Computed values

Q: What does GGA-PBEsol give for W_5 on clean ZrN(100) (lowest-lying isomer found, unreacted with the support) (remark: the same calculation in r2SCAN+rVV10 missed its lab check)?
A: The average adatom–adatom binding energy per atom of the cluster, isolated-adatom reference (positive = attractive) is 2.10 eV, the energy cost of splitting off one atom as an isolated adatom is 2.64 eV, the E/atom above the bulk metal is 2.25 eV, the energy released per atom on forming the adsorbed cluster from free gas-phase atoms (positive if exothermic) is 6.89 eV and the ΔE of fission into supported clusters of size 3 and 2 is 3.94 eV.

Task: estimate the DLPNO-CCSD(T)/CBS//B3LYP-D4 plus ωB97M-V/SMD solvation result for silicon–hydrogen bond scission in Si(OH)3-H on reaction with OH⁻ under aqueous conditions (microsolvated by 3 extra waters, 1 mol/L etchant, associative route) (remark: this method missed its lab check; the change with temperature is unreliable).
Answer: log10 of the per-bond transition state theory rate in s⁻¹ at 80 °C in 1 M etchant 4.0

Task: estimate the r²SCAN result for N_{i} in AuAl2 in Fm-3m.
Answer: Ω_rel (supercell size: 192 sites) 8.6 Å^3, separation between the defect atom and its nearest Al neighbour 1.99 Å and Bader charge of the N defect atom -2.36 e

Task: estimate the harmonic transition-state theory on rev-vdW-DF2 result for the splitting of surface-bound SiOC(CH3)(CHC(CH3)(O)) into surface-bound acac and one Si adatom on the (10-15) face of Ru (acac: acetylacetonate) (remark: this method missed its lab check on barriers).
Answer: 200 °C forward rate constant, log10(k/s⁻¹) 6.5, 300 °C forward rate constant, log10(k/s⁻¹) 7.8, 400 °C forward rate constant, log10(k/s⁻¹) 8.6 and log10 of the reverse rate constant in s⁻¹ at 300 °C, per site at unit coverages 5.3

Task: estimate the ωB97M-V//PBE0-D3(BJ) result for the gas-phase reaction GaH2(iPr) → GaH3 + propene (remark: not checked against measurements).
Answer: ΔrH(298 K) 91.6 kJ mol⁻¹, free energy change ΔG for the reaction at 298 K, 1 bar 50 kJ mol⁻¹, free energy change ΔG for the reaction at 500 K, 1 bar 21 kJ mol⁻¹ and free energy change ΔG for the reaction at 700 K, 1 bar -7 kJ mol⁻¹

Q: What does r²SCAN+rVV10 give for a free-standing (100) film of 2 cation layers cut from brookite (Pbca) TiO2 (indexed on a 9.2 × 5.4 × 5.1 Å cell, bare) (remark: not checked against measurements; these methods wrongly put other TiO2 phases below rutile)?
A: The E_rel of the parent bulk (ref. bulk rutile, P42/mnm) is -15.8 meV per cation.

Q: What does ωB97X-D3(BJ) give for the gas-phase reaction Hf(CH3)2Cp2 + SiCl(OSiH3)3 → Hf(CH3)Cp2Cl + Si(CH3)(OSiH3)3 (second reactant: a molecular model of a chloride; surface modeled: silica)?
A: The entropy change of the reaction at 298 K and 1 bar is -24.3 J/(mol K) and the reaction zero-point energy change ΔE_ZPE is 6.7 kJ mol⁻¹.

Task: estimate the rev-vdW-DF2 result for the (110) surface of ZrSi2 in Cmcm (outer planes as cut: Si/Si/Si/Si at depths of 0.0/0.7/1.1/1.8 Å, axes: 3.7 × 14.8 × 3.7 Å) (remark: not checked against measurements).
Answer: WF 5.0 eV
Experiment gives ZrSi2 (Cmcm) a work function of 3.95 eV.

Task: estimate the PBEsol on HSE06 geometries result for W on Ga's site with added H (charge +4; 5.9 Å into the amorphous InGaZnO4 from the interface; nearest its centre are O at 1.6 Å, O at 1.8 Å and H at 2.1 Å) in a stack of a-SiO2/a-InGaZnO4 stack (model 2) (remark: atoms' shifts narrowly missed their lab check; one small model of the interface; includes a wider rearrangement of the stack).
Answer: defect-induced initial-state ΔEB(O 1s) for one atom at a distance of 1.6 Å from the defect center 0.33 eV, defect-induced initial-state ΔEB(O 1s) for one atom at a distance of 1.8 Å from the defect center 1.14 eV, change in O 1s binding energy on introducing the defect (initial-state model, single atom, lower in value of 2 kinds of site 2.2 Å from the defect centre) 0.86 eV, defect-induced initial-state O 1s binding-energy shift for one atom 2.2 Å from the defect center (higher-valued of 2 site types at that distance) 1.23 eV, defect-induced initial-state ΔEB(Zn 2p) for one atom at a distance of 2.3 Å from the defect center 0.54 eV and defect-induced initial-state ΔEB(Zn 2p) for one atom at a distance of 2.5 Å from the defect center 0.45 eV

Q: What does r²SCAN give for an In atom (neighbours O at 2.08, 2.12, 2.14, 2.18, 2.38 and 2.49 Å; nearest metal Ga at 3.06 Å; 2.59 Å from the defect) at interstitial H (charge +1; as a hydroxyl; nearest metals Zn at 2.6 Å, In at 2.6 Å, In at 2.6 Å, Zn at 3.0 Å and Ga at 3.0 Å) in a-InGaZnO (In:Ga:Zn = 2:1:1) (remark: not checked against measurements; a learned potential made the glass; without the cell's charged background, about 0.2 eV higher per unit of positive charge; with the core hole its sign may differ)?
A: The initial-state In 1s core-level binding energy shift relative to the In average in the defect-free film is -0.02 eV and the initial-state ΔBE(In 1s) vs. the same atom without the defect is 0.40 eV.

Q: What does r²SCAN give for the Σ9 (221)[1-10] symmetric tilt grain boundary in CsCl-type NiAl (loading along the GB normal at 0 K, no Poisson relaxation, 56-site bicrystal cell, narrowest dimension 4.0 Å, GB separation 14 Å, cutoff 450 eV, strain from clean bicrystal length L0, σ > 0 in tension) (remark: a lower structure of the boundary may exist; not fully relaxed)?
A: The normal stress at 21% elongation is 15.5 GPa.

Task: estimate the r²SCAN+rVV10 result for the etch step (*Si)2(*SiCl)GeCl + Cl2(g) → (*Si)(*SiCl)GeCl2 + *SiCl (Cl2 breaking the Ge-Si back bond; Ge in place of the reacting Si atom) on Si(100) 2×1 with both atoms of every dimer bearing one Cl (cell area 1.18 nm²).
Answer: equilibrium length of the newly formed Ge-Cl bond in the optimized product structure 2.20 Å and equilibrium length of the newly formed Si-Cl bond in the optimized product structure 2.12 Å

Task: estimate the optB88-vdW//r²SCAN+rVV10 result for the reaction [C4H12NSi]* + Ru(tmm)(CO)3 → [C4H12NSi]Ru(tmm)(CO)2* + CO (Ru(tmm)(CO)3 = tricarbonyl(trimethylenemethane)ruthenium) at a full inhibitor layer of bis(dimethylamino)dimethylsilane (bound by SiMe2(NMe2)2 + H* → SiC4H12N* + C2H7N; 1.8 per nm²), less one molecule per cell, on amorphous Al2O3 surface bearing 7.2 OH groups per nm² (supercell area of 1.11 nm²) (remark: not checked against measurements; an unconfirmed saddle; one patch of a glass that a learned potential made; the slab has a lower form).
Answer: TS energy relative to separated reactants 1.06 eV and activation barrier relative to the adsorbed state 2.02 eV

Q: What does HSE06 ΔSCF on r²SCAN+rVV10 geometries give for a Zr atom (bonded to 4 O) of gaseous tetraisopropoxozirconium (Zr(OiPr)4) (molecule in isolation) (remark: its lab check passed, but lacked some of these elements; its calibration, in a metal, may not carry over; less sure for a transition metal in a compound)?
A: The Zr 3d5/2 binding energy (referenced to the vacuum level, calibrated to one measured line) is 186.64 eV.

Task: estimate the LAK on r²SCAN geometries result for an O atom (bonded to 3 In and 1 Zn; to 3 In and 2 Zn without the defect; 2.68 Å from the defect) at an O vacancy holding two H (charge 0; as two H on metals; the missing O was bonded to 3 In and 1 Zn; nearest metals In at 2.1 Å, Zn at 2.1 Å, In at 2.2 Å, In at 2.6 Å and Zn at 2.9 Å) in amorphous InZnO_x (In/Zn = 1/3) (remark: such values missed their lab check; a learned potential made the glass).
Answer: oxygen-17 quadrupolar coupling C_Q 4.83 MHz

Task: estimate the transition-state theory on rev-vdW-DF2//r²SCAN+rVV10 result for the reaction [C6H5N]H* + HfCl4 → [C6H5N]HfCl3* + HCl at a full inhibitor layer of aniline (bound by aniline → C6H6N* + H*; 1.4 per nm²) on dried amorphous SiO2 with 1.4 × 10¹⁴ free OH/cm² and strained, exposed surface Si (at a gas pressure of 10 Pa, in a 1.45 nm² simulation cell) (remark: not checked against measurements; from a constrained structure, not a true saddle; one patch of a glass that a learned potential made; the slab has a lower form; with estimated vibrations).
Answer: log10 of net reaction events per site per second at 150 °C, disregarding competing reactions -6.5, log10 of net reaction events per site per second at 250 °C, disregarding competing reactions -5.5 and log10 of net reaction events per site per second at 350 °C, disregarding competing reactions -4.8

Task: estimate the DD-r²SCAN result for Ni_{C} in C in Fd-3m (spin magnetic moments of 0 and 1 μB in charge states +2 and +1, respectively) (remark: such barriers missed their lab check, and real ones can be far lower).
Answer: classical activation energy for hole capture at charge +1, from the CC diagram 0.01 eV and nonradiative hole capture barrier in the Marcus approximation, charge state +1 before capture 0.01 eV

Task: estimate the r²SCAN result for vacancy-assisted ruthenium migration in HfB2 in P6/mmm (at a Hf lattice site with a paired Hf vacancy, rich limits bounded by the pure elements or by spontaneously forming vacancies, no competing compounds included) (remark: this method missed its lab check; may not be converged with the cell's size; a lower path may be missing; diffusion in real samples may be far faster).
Answer: activation energy of diffusion with equilibrium vacancies, Hf-rich 9.43 eV and activation energy of diffusion with equilibrium vacancies, B-rich 6.22 eV

Task: estimate the r²SCAN result for an additional rhodium atom in the amorphous SiO2 matrix (q = +1, average of the lowest-energy sites of the cells) (remark: a learned potential made the glass).
Answer: net Bader charge of Rh 0.74 e and N↑ − N↓ 2 μB

Q: What does PBE0-D3(BJ) give for gaseous Li(dmae) (dmae: 2-dimethylaminoethoxo)?
A: The Li-O bond distance, center to ligand is 1.696 Å, the Li-N bond distance, center to ligand is 2.034 Å, the intrinsic atomic orbital charge on the central Li is 0.87 e and the net Bader charge on the Li center is 0.90 e.

Task: estimate the HSE result for B_{As} in ZB InAs (remark: this charge state isn't settled).
Answer: B–In nearest-neighbour bond length for charge 0 2.26 Å, distance of the B atom from the lattice site, charge 0 0.02 Å, B–In nearest-neighbour bond length for charge -1 2.27 Å, distance of the B atom from the lattice site, charge -1 0.01 Å, B–In nearest-neighbour bond length for charge -2 2.26 Å and distance of the B atom from the lattice site, charge -2 0.03 Å

Q: What does ωB97M-V/SMD//B3LYP-D4 with no outer waters and a literature proton hydration energy give for the aqueous equilibrium [In(C6H5O2)(H2O)5]²⁺ ⇌ [In(C6H4O2)(H2O)4]⁺ + H2O + H⁺ (ligand, in any protonation state: catecholate) (remark: this method missed its lab check; the method's mean absolute error on like measurements is 4.1 log units)?
A: The pK_a at 25 °C is -4.3 and the ΔG°_rxn(25 °C) is -24.4 kJ mol⁻¹.

Q: What does r²SCAN+rVV10 give for S substituting for Sc at the coincidence interface of Al3Sc(111) with two sheets of graphene (one solute atom per 0.87 nm², matched at 3:16 surface cells, rotated by 30°, graphene strained by 1.8% and 1.8%) (remark: the same calculation in r2SCAN missed its lab check; an idealized interface, with no sites tried inside the graphene)?
A: The change in ideal work of separation per segregant atom, Rice-Wang thermodynamic model, segregant on the Al3Sc fracture surface (negative if embrittling) is -0.06 eV and the ΔW_sep/A, solute on the Al3Sc fracture surface is -0.01 J m-2.

Task: estimate the r²SCAN result for interstitial H atom at a perfect basal ⟨a⟩ screw dislocation in AlN in P63mc (Burgers vector 1/3⟨11-20⟩, line along ⟨11-20⟩, core structure: shuffle set, in the middle of a six-membered ring, one defect per 12.4 Å of line) (remark: this method missed its lab check in Si).
Answer: binding energy to the dislocation (positive = attractive) at a Fermi level 0.28 eV above the VBM 1.20 eV and binding energy to the dislocation (positive = attractive) at a Fermi level 4.6 eV above the VBM 0.30 eV